Formula; Space group; Case; Theory; Result; experimental value
ordered SnSe0.5S0.5; Pmc2_1, No. 26; temperature: 600, bands: hse06, carriers: electrons, doping: 19; phonons at Γ and the response to a field (r2SCAN+rVV10); "relative permittivity εr (static, AMSET input) 30.0; effective polar-mode energy Epo 25 meV"; -
barium zinc fluoride; Cmc2_1, No. 36; -; r2SCAN, of the electrons alone, at long wavelengths; "refractive index anisotropy (Δn) 0.030; optical refractive index 1.560"; refractive index 1.499 (at 1060 nm, least principal value)
BaCu2O2; I4_1/amd, No. 141; -; derived from AMSET without the carriers' screening of phonons (r2SCAN's bands fitted to HSE06's, with spin-orbit coupling), and from the phonons' Boltzmann equation (r2SCAN+U); ZT_max (n-type, T = 600 K, κph scaled from 300 K) 0.102; -
ordered CuIn0.5Ga0.5Te2; I-4, No. 82; -; Boltzmann equation in r2SCAN+rVV10; "r2SCAN BTE coherent share of κ_lat at room temperature 1.06 %; ratio of maximum to minimum directional lattice thermal conductivity at room temperature from the Boltzmann transport equation with the r2SCAN functional 1.07; lowest directional κL at room temperature (r2SCAN, phonon BTE) 8.17 W/m-K; mean relative phonon linewidth at room temperature (BTE, r2SCAN) 1.21 %; orientation-averaged phonon thermal conductivity at room temperature from r²SCAN Boltzmann transport calculations 8.56 W/m-K"; -
B2Nb3Ru5; P4/mbm, No. 127; -; r2SCAN; "r2SCAN square-wire resistivity ρ (w = 8 nm, T = 300 K, any SOC correction included) 73.6 uOhm cm; Drude relaxation time at room temperature 6.51 fs; phonon-limited resistivity at 77 K from the Ziman formula (r2SCAN, including any spin-orbit correction) 18.62 uOhm cm; unscreened plasma frequency ωp from the r²SCAN functional 2.72 eV; r2SCAN phonon-limited temperature coefficient of resistivity α at room temperature with any correction for spin-orbit coupling 0.354 % per K; maximum-to-minimum directional resistivity ratio from r2SCAN with any spin-orbit coupling correction 2.24"; -
ClCuO2Ra2; R-3m, No. 166; -; r2SCAN+U+rVV10; enthalpy of formation -2.27 eV atom⁻¹; -
Ba2V3O8(OH); P21/m; -; Meep, on r2SCAN+U with the gap of HSE06; "wire-grid polarisation extinction ratio for 193 nm light 23.6 dB; transmittance of the wire-grid polariser at a wavelength of 193 nm 33 %"; -
Mn5Na4O12; C2/c, No. 15; -; HSE06; calculated smallest direct band-gap energy Eg,dir 3.04 eV; -
half-Heusler PtSnZr; -; -; HSEsol, of the electrons alone, at long wavelengths; "refractive index anisotropy (Δn) 0.000; optical refractive index 3.805"; -
Bi4CaO9; P2/c, No. 13; -; AMSET without the carriers' screening of phonons (r2SCAN's bands fitted to HSE06's, with spin-orbit coupling); "POP share of the total hole scattering rate at 600 K (pure crystal) 97 %; AMSET peak σS² along the most favorable axis divided by σS² along the least favorable axis at equal p-type doping and 600 K 17.5; doping-optimised p-type AMSET power factor along the most favourable axis at 600 K 3.9 μW/(cm K²); p-type conductivity at p = 10¹⁹ cm⁻³ and 600 K (AMSET) 1 S/cm; AMSET-calculated mobility at 600 K for a hole concentration of 10¹⁹ cm⁻³ 1 cm²/(V s)"; -
Ga2SiTe; I-42d, No. 122; -; r2SCAN, from the elastic constants; "polycrystalline longitudinal sound velocity 4.70 km/s; shear-wave speed in the polycrystal 2.74 km/s; Debye characteristic temperature from elastic data 304 K"; -
MgIn2Te4; I-4; -; HSE06; volume 36.1 Å^3/atom; -
GeNa2Pt3; R-3m, No. 166; -; the Boltzmann equation for a metal (on r2SCAN's electron-phonon coupling, with PBEsol's spin-orbit correction); "electron λ_mfp (300 K, r2SCAN, any SOC correction applied) 9.8 nm; phonon-limited electrical resistivity at room temperature (r2SCAN, including any spin-orbit correction) 25.86 uOhm cm; r2SCAN square-wire resistivity ρ (w = 8 nm, T = 300 K, any SOC correction included) 51.7 uOhm cm; τ_Drude (300 K, r2SCAN, SOC-corrected where applicable) 13.8 fs; maximum-to-minimum directional resistivity ratio from r2SCAN with any spin-orbit coupling correction 1.04; phonon-limited resistivity at room temperature along the most conductive direction (r2SCAN, with any spin-orbit correction) 25.50 uOhm cm"; -
Ba3In2O6; I4/mmm, No. 139; -; r2SCANh; enthalpy of formation -2.42 eV atom⁻¹; -
OPb2Zr6; P4/mnc, No. 128; -; r2SCAN; calculated VBM–CBM gap 0.00 eV; -
Ga2GeMgN4; I-42m, No. 121; -; r2SCAN+rVV10; enthalpy of formation -0.73 eV atom⁻¹; -